r²SCAN predicts that HfTi3C2Si2 in Pm has a density of states N(E) averaged over approximately EF ± 0.4 eV of 0.426 states/eV per atom.

PBEsol gives a substitutional Ag impurity at the Fe site in D019 Fe3Ga (Ag doping level: 16.7%) a density of states N(E) averaged over approximately EF ± 0.4 eV of 0.670 states/eV per atom, a spin polarization near the Fermi level of -34.51 %, a net spin magnetic moment per cell of 10.97 Bohr magnetons and a largest single-site spin moment (m_max) of 2.300 Bohr magnetons.